Calculated properties

[Zn(C6H5O7)(H2O)3]⁻ in aqueous solution, octahedral, singlet, ligand bound by 1 alcohol OH and 2 carboxyl O, protonated at coordinated alcohol O; ligand, in any protonation state: citrate by ωB97M-V/SMD//B3LYP-D4 with no outer waters → min. Wiberg BO for Zn–O(carboxyl) 0.12, largest Wiberg index of the Zn–O bonds to carboxyl donor atoms 0.13, Wiberg bond order from Zn to the ligand's alcohol OH 0.10, lowest Wiberg index between zinc and an aqua ligand 0.10, WBI_max(Zn–OH₂) 0.11
[Zn(C3H2O4)2(H2O)]2− in water, trigonal bipyramidal, singlet, ligand bound by 4 carboxyl O; ligand, in any protonation state: malonate by ωB97M-V/SMD//B3LYP-D4 with no outer waters → min. Wiberg BO for Zn–O(carboxyl) 0.13, largest Wiberg index of the Zn–O bonds to carboxyl donor atoms 0.15, WBI(Zn–OH₂) 0.10